Calculations on a thin (11-20)-oriented layer of Rb3HCl2 (roughly 9 Å in thickness, a {110} face of the cubic parent, outermost rubidium substituted with thallium) with DFT-r2SCAN yield an ionization potential (IP) of 4.23 eV.